{"compound": "ordered Ga0.25Al0.75P", "space_group": "P-43m", "system": "yttrium replacing gallium, ordered alloy", "method": "r²SCAN", "Bader charge of the Y atom in charge state 0 [e]": 1.86}
{"compound": "bixbyite-structure Y2O3(111) fluorinated to 3.1 F per nm²", "system": "top Y atom (originally bonded to 3 O and 3 F) carrying 2 HCOO (the surface has 2 F fewer), 1.94 nm² surface cell", "method": "r2SCAN+rVV10", "remark": "a state may be metastable", "Bader atomic charge of Y [e]": 2.22, "total ligand charge by Bader partitioning [e]": -1.66, "displacement of the Y atom away from the surface [Å]": -0.07, "bond length from the Y atom to its nearest bonded surface atom [Å]": 2.16, "number of remaining Y–surface bonds": 4}